Calculated properties

baddeleyite-type HfO₂, Sr-F pair (Sr_Hf–Fᵢ), charge -3, atom: O with 3 Hf at 1.97 to 2.85 Å, 1 O at 2.39 Å, 1 F at 2.41 Å and 1 Sr at 2.41 Å, 2.4 Å from the defect by r2SCAN ΔSCF (remark: such values missed their lab check) → core-level O 1s binding-energy shift (relative to the same site in the perfect crystal) -1.50 eV, core-level O 1s binding-energy shift (relative to the mean over O's sites in the perfect crystal) -1.74 eV, initial-state part of the O 1s shift (relative to the same site in the perfect crystal) -1.45 eV, final-state (screening) part of the O 1s shift (relative to the same site in the perfect crystal) -0.05 eV
NH₃* + O* -> NH₂* + OH* on Mo/Si-terminated tetragonal MoSi₂ (110) by harmonic transition-state theory on rev-vdW-DF2 (remark: this method missed its lab check on barriers) → log10 of the forward rate constant in s⁻¹ (200 °C, per site at unit coverages) 2.0, log10 of the forward rate constant in s⁻¹ (300 °C, per site at unit coverages) 3.7, log10 of the forward rate constant in s⁻¹ (400 °C, per site at unit coverages) 4.8, log10 of the backward rate constant in s⁻¹ (300 °C, per site at unit coverages) 9.0
a-In-Ga-O (cation ratio In:Ga = 1:5), O atom (bonded to 3 Ga; 3.77 Å from the defect) at interstitial H (charge -1; as H on metal; nearest metals Ga at 1.5 Å, In at 2.5 Å, Ga at 2.8 Å, Ga at 2.9 Å and Ga at 3.2 Å) by LAK on r2SCAN geometries (remark: such values missed their lab check; a learned potential made the glass; usually not the lowest form at this charge) → quadrupole coupling C_Q of ¹⁷O 5.33 MHz
bulk AlSb (F-43m) in which S substitutes for 6.25% of the Sb (N_S = 1.1×10²¹ cm⁻³), neutral dopants in a periodic supercell, lattice constants fixed at the undoped r2SCAN+rVV10 values, without SOC by LAK on r2SCAN geometries (remark: not checked against measurements; its carriers are neither clearly free nor bound; the conduction band edge is ill-defined) → shift on doping of the lowest level into which the conduction band edge splits (majority spin) -0.210 eV, spectral weight of the lowest level into which the conduction band edge splits (majority spin) 48 %, shift on doping of the second-lowest level into which the conduction band edge splits (majority spin) 0.055 eV, spectral weight of the second-lowest level into which the conduction band edge splits (majority spin) 45 %
GaAs(110) slab with a single H adsorbed on every top-layer As and a single OH on every top-layer Ga, band of the O-H stretch of OH bonded to Ga (4 modes per cell) at the reacting site before the step O-H* + SiMe3(NMe2) → O-SiMe3* + HNMe2, cell covering 1.4 square nanometres by rev-vdW-DF2 → harmonic wavenumber (intensity-weighted mean) 3651 cm-1
layered hexagonal (held flat) AlN with Be on 8.33% of the cation sites and Ge on 8.33% of the cation sites, stress-free, one quasi-random Al40Be4Ge4N48 cell by HSE06 on r2SCAN+rVV10 geometries (remark: not checked against measurements) → highest filled level relative to the wurtzite phase's (aligned at the anions) 1.07 eV, lowest empty level relative to the wurtzite phase's (aligned at the anions) 0.10 eV
Te-doped AlP (F-43m, 3.8×10²⁰ cm⁻³, 1.56% of P sites substituted), regularly spaced neutral dopants, constrained to the pristine r2SCAN cell, no SO coupling by r²SCAN (remark: the same calculation in HSE06 missed its lab check) → optical effective mass (undoped host with as many electrons in rigid bands) 0.387 m_e, unscreened plasma energy (undoped host with as many electrons in rigid bands) 1.16 eV
bare Ir(111) slab, surface Ir atom (bonded to 9 Ir, and to O of the adsorbate; 0.1 Å above the adsorbate-free surface's top heavy atom; one of 2 alike) beside the adsorbed product of the step OMe* → H2C=O* + H* (earlier: OMe is adsorbed alone), at a coverage of 0.98/nm² by r2SCAN ΔSCF on r2SCAN+rVV10 geometries (remark: the product may have lower forms) → core-level Ir 4f7/2 binding energy (from the Fermi level, calibrated to one measured line) 60.59 eV, core-level Ir 4f7/2 binding-energy shift (relative to the substrate's own line) -0.21 eV, initial-state part of the Ir 4f7/2 shift (relative to the substrate's own line) -0.24 eV, final-state (screening) part of the Ir 4f7/2 shift (relative to the substrate's own line) 0.03 eV